{"compound": "trimethylindium (TMI) on pristine TiN(100)", "system": "associative (non-dissociative) adsorption at 0.86 nm⁻²", "method": "rev-vdW-DF2", "shortest bond from adsorbate In to surface N [Å]": 2.38}